Calculated properties

compound, space group, system, theory, remark, result
h-BN, P63/mmc, "C on B's site next to a vacancy of N, at the measured lattice, charge -2, atom: B with 2 N at 1.47 to 1.57 Å and 1 C at 1.55 Å, 1.5 Å from the defect", PBEsol ΔSCF on r²SCAN geometries, "such values missed their lab check, which had only other elements", core-level B 1s binding-energy shift (relative to the perfect crystal) -2.35 eV
surface site with coordination number 5 on α-AlF3(01-12), -, "ligand transfer F* + AlCl(CH3)2 → Cl* + AlF(CH3)2, which hands Cl to a top Al atom (originally bonded to 5 F; already with 2 Cl in place of as many F), 1.92 nm² cell", r²SCAN+rVV10, not checked against measurements; other bonds change too, "reaction energy (from the separated reactants to the adsorbed products, before desorption) -1.05 eV"
amorphous oxide with a metal composition of In:Ga:Zn = 2:1:3, -, "O atom (bonded to 1 Ga and 3 Zn; 2.81 Å from the defect) at interstitial H (charge +1; as a hydroxyl; nearest metals Ga at 2.4 Å, Zn at 2.6 Å, Zn at 2.7 Å, In at 2.7 Å and Ga at 3.0 Å)", DFT-r2SCAN, "not checked against measurements; a learned potential made the glass; without the cell's charged background, about 0.2 eV higher per unit of positive charge; with the core hole its sign may differ", initial-state O 1s binding-energy shift (relative to its element's mean in the defect-free film) 0.40 eV; initial-state O 1s binding-energy shift (relative to the same atom without the defect) 0.26 eV
unsupported (011) nanosheet comprising 12 cationic layers of orthorhombic Pca21-ZrO2, -, "polar axis c, bare", r²SCAN+rVV10, not checked against measurements; it may have no barrier to the lower form; only metastable, effective coordination number in cation layer 7 (counted from the polarization's positive face) 6.4; effective coordination number in cation layer 8 (counted from the polarization's positive face) 6.5; effective coordination number in cation layer 9 (counted from the polarization's positive face) 6.3; effective coordination number in cation layer 10 (counted from the polarization's positive face) 6.5; effective coordination number in cation layer 11 (counted from the polarization's positive face) 6.1; effective coordination number in cation layer 12 (counted from the polarization's positive face) 5.3
"SiH2I2* dissociation to SiH2I* + I* on the Ni/Si termination of NiSi(111), I-precovered at 5.2 nm⁻²", -, 1.16 nm² cell, RPBE//rev-vdW-DF2, "the layer rearranges into a higher form than its reference, and a lower one may exist; an adsorbed state may be short-lived; the surface itself rearranges", reverse activation barrier from the separately adsorbed products 0.90 eV
Si-Si bond oxidation of SiF3-Si(SiH3)(GeH3)2 (SiGe cluster model) by peracetic acid in aqueous solution, -, "3 further explicit waters, etchant at 1 mol/L, multistep oxidation", ωB97M-V/SMD//B3LYP-D4, this method missed its lab check; the change with temperature is unreliable, "Gibbs energy barrier at 80 °C (largest rise from the reactants or any minimum reached first) 52.2 kJ/mol; log10 of the Eyring rate per bond in s⁻¹ (80 °C, 1 mol/L of etchant) 5.1"
gas-phase conversion of SiH2I2 to SiH2IOOH via protonolysis by H2O2 with release of HI, -, -, ωB97X-D3(BJ), -, "activation entropy at 298 K and 1 bar (from separated reactants, singlet path) -163.9 J/(mol K); zero-point contribution to the activation enthalpy (from separated reactants, singlet path) -3.8 kJ/mol"
In–O bond cleavage in the In silicate cluster model [In(OH)3-OSi(OH)3]⁻ by HF2⁻ in aqueous solution, -, "3 further explicit waters, etchant at 1 mol/L, a path on which the metal first binds the new group", ωB97M-V/C-PCM//B3LYP-D4, "this method missed its lab check; the change with temperature is unreliable; continuum solvation is poor at so high a charge; the metal has fewer neighbors than in many solids, so may react far more easily than its film; the metal may hold too few waters; ωB97M-V's barriers on metals are below measured ones; forms with a further bridge, which can be much lower, were left out", "log10 of the Eyring rate per bond in s⁻¹ (80 °C, 1 mol/L of etchant) 8.6"
an O vacancy holding one H in amorphous In-W oxide (In:W = 5:1), -, mean over sites, HSE06 (relaxed in HSE06) + transition-state theory with r²SCAN prefactors, a learned potential made the glass; not checked against measurements; in r2SCAN it would probably ionise first at some sites, "log10 of the lowest-barrier hop's rate per second (charge +1, from H on metal to a hydroxyl, at 100 °C) -1.5; log10 of the lowest-barrier hop's rate per second (charge +1, from H on metal to a hydroxyl, at 250 °C) 2.6; log10 of the lowest-barrier hop's rate per second (charge +1, from H on metal to a hydroxyl, at 400 °C) 5.0"
non-crystalline Ga-Zn oxide of metal composition Ga:Zn = 1:1, -, "Ga atom (with a share of the trapped electrons; neighbours O at 1.90, 1.90 and 1.92 Å; nearest metal Zn at 2.34 Å; 1.37 Å from the defect) at an O vacancy (charge 0; the missing O was bonded to 2 Ga and 1 Zn; nearest metals Ga at 1.4 Å, Zn at 1.9 Å, Ga at 2.0 Å, Ga at 3.3 Å and Ga at 3.4 Å)", r²SCAN ΔSCF, not checked against measurements; a learned potential made the glass, core-level Ga 2p binding-energy shift (relative to its element's mean in the defect-free film) -0.98 eV
gaseous SiMe(NCO), -, name: (isocyanato)(methyl)silicon, G0W0@ωB97X-D3(BJ)//ωB97X-D3(BJ), not checked against measurements, "binding energy of occupied level 9 (counted from the highest, with levels of like energy grouped) 22.9 eV; binding energy of occupied level 10 (counted from the highest, with levels of like energy grouped) 28.9 eV; binding energy of occupied level 11 (counted from the highest, with levels of like energy grouped) 34.1 eV"
Si2N2O, Cmc21, "diffusion of interstitial platinum, path: the lowest for long-range travel along one line, charge 0", DFT-r2SCAN, not checked against measurements, migration barrier 0.77 eV
β-Ga2O3 (C2/m) containing Tl_Ga defects at 6.3×10²⁰ cm⁻³ (1.67% of all Ga sites), -, "periodic array of neutral dopants, site beside 6 O, at the undoped r2SCAN lattice, site symmetry m, no spin-orbit coupling", DFT-r2SCAN, not checked against measurements, calculated band gap of the undoped host 2.964 eV
amorphous oxide with a metal composition of In:Ga:Zn = 1:1:2, -, "O atom (neighbours Ga at 1.79 Å (which has 4 O), Ga at 1.80 Å (4 O)), defect-free, quenched sample 7, 1 eV broadening, energy scale calibrated to ZnO's measured peak", r²SCAN with a full core hole, not checked against measurements; a learned potential made the glass, peak cross-section of the O K-edge absorption (1st of 2 peaks) 0.99 Mb; peak cross-section of the O K-edge absorption (2nd of 2 peaks) 0.33 Mb
near-interfacial oxygen vacancy in the SiO2/Si(110) system, -, "5.1 Å into the amorphous SiO2 from interface 1, at a site bonded to 2 Si", DFT-HSE06, one site in one model, "net spin moment (charge state 0) 0.00 μB; shortest distance across the vacancy, Si-Si (charge state 0) 2.39 Å"
zinc blende GaN co-doped with 16.7% Li and 16.7% Nb on the cation sites, -, "stress-free, one quasi-random Ga32Li8Nb8N48 cell", DFT-r2SCAN, the same calculation in HSE06 missed its lab check, calculated band gap (counting any defect levels) 1.1 eV
"bare, unpassivated (0001) surface of the α polymorph of Al2O3", -, "surface Al atom (bonded to 3 O, and to O of the adsorbate; 0.3 Å above the adsorbate-free surface's top heavy atom; one of 3 alike) beside intact adsorbed Ti(OMe)4, coverage 0.73 per nm²", r²SCAN ΔSCF on r²SCAN+rVV10 geometries, "its lab check passed, but had no case like this", core-level Al 2p3/2 binding-energy shift (relative to the substrate's own line) -0.14 eV; initial-state part of the Al 2p3/2 shift (relative to the substrate's own line) -0.42 eV; final-state (screening) part of the Al 2p3/2 shift (relative to the substrate's own line) 0.28 eV
amorphous In-Zn oxide (In:Zn = 5:1), -, "O atom (of a hydroxyl; neighbours In at 2.15 Å (which has 5 O), In at 2.23 Å (5 O), In at 2.44 Å (6 O); H at 0.983 Å; 0.98 Å from the defect) at interstitial H (charge +1; as a hydroxyl; nearest metals In at 2.6 Å, In at 2.8 Å, In at 2.9 Å, In at 2.9 Å and In at 3.1 Å)", r²SCAN with a full core hole, such values missed their lab check; a learned potential made the glass, shift of the onset of the O K-edge absorption (relative to the same atom without the defect) 2.23 eV; shift of the centroid of the O K-edge absorption (relative to the same atom without the defect) 0.90 eV
β-Si3N4(0001) covered with NH2 (6.0 nm⁻²) and NH (6.0 nm⁻²), -, "band of the symmetric N-H stretch of NH2 bonded to Si (one mode per cell) at the reacting site after the step Ru(dmbd)(CO)3 → Ru(dmbd)(CO)2* + CO (dmbd = 2,3-dimethylbutadiene), 1.5 nm² cell", r²SCAN+rVV10, the product may have lower forms, mean length of the stretching bonds 1.014 Å; Cartesian force constant between the bond's two atoms (along the bond) 41.1 eV/Å²
non-crystalline In-Zn oxide of metal composition In:Zn = 2:1, -, "O atom (of a hydroxyl; neighbours Zn at 1.91 Å (which has 4 O), In at 2.29 Å (6 O); H at 0.974 Å; 0.97 Å from the defect) at an O vacancy holding two H (charge +2; as one H on metal and a hydroxyl; the missing O was bonded to 4 In; nearest metals In at 2.1 Å, In at 2.3 Å, In at 2.3 Å, In at 2.7 Å and Zn at 3.7 Å)", LAK ΔSCF on r²SCAN geometries, "a learned potential made the glass; without the cell's charged background, about 0.2 eV higher per unit of positive charge", core-level O 1s binding-energy shift (relative to its element's mean in the defect-free film) 1.50 eV
"amorphous SiO2 of ordinary density, built by bond switching", -, "reaction Si-O + HCl → Si-Cl + H-O of one molecule with one Si-O bond, at one 1.62 Å bond picked as typical, with the attacked Si bonded to 4 O, and the leaving O to 2 Si at an angle of 127° to the bond, with the molecule beside it, before it reacts", r²SCAN+rVV10, the glass is a bond-switching model, distance from the attacked Si to the leaving O 1.64 Å; distance from the attacked Si to the molecule's Cl 4.09 Å; distance from the molecule's Cl to the transferred H 1.30 Å; distance from the leaving O to the transferred H 1.75 Å
HF-mediated Ge–Si bond scission in the SiGe model cluster GeH2F-SiH3 in water, -, "3 further explicit waters, etchant at 1 mol/L, direct path with no adduct", r²SCAN-D4/SMD//B3LYP-D4, this method missed its lab check; the change with temperature is unreliable; ωB97M-V's barriers for Ge and SiGe are far above those from measured etch rates, "log10 of the Eyring rate per bond in s⁻¹ (80 °C, 1 mol/L of etchant) -10.8"
polar Pca2₁ phase of Hf0.5Zr0.5O2 with 3.12 cat.% Ba and compensating vacancies on 1.56% of O sites, -, "clamped to the polar phase's (001) plane at -3% biaxial strain, in its own lowest orientation, one quasi-random Zr16Hf15BaO63 cell", DFT (LDA), not checked against measurements, energy relative to the polar Pca21 film -61.5 meV per formula unit
hydrogen-terminated silicon (110) with one Si-H bond per top-layer atom, -, "etch step (*Si)(*SiH)2Si(CH3) + HF(g) → (*Si)(*SiH)SiF(CH3) + *SiH2 (HF breaking the Si-Si chain bond), 1.25 nm² cell", r²SCAN+rVV10, this method missed its lab check on barriers, activation barrier (from the adsorbed state) 2.02 eV; transition-state energy (relative to the separated reactants) 1.82 eV; reverse barrier 1.63 eV